{"compound": "CePdSb", "space_group": "P63/mmc", "method": "DFT (LDA)", "formation energy per atom [eV atom⁻¹]": -0.9}
{"compound": "CsAuClF2", "space_group": "C2/m", "method": "DFT-r2SCAN", "average distance d_avg from Cs to the 9 nearest atoms [Å]": 3.308}
{"compound": "cubic BaSrAlTaO₆", "space_group": "F4̄3m", "method": "HSE06+BSE", "EB of the lowest-lying direct exciton [eV]": 0.756, "refractive index at 589 nm including excitonic effects": 2.177}
{"compound": "Ta2NbWRu2", "space_group": "Cmmm", "method": "rev-vdW-DF2", "computed bandgap [eV]": 0.0}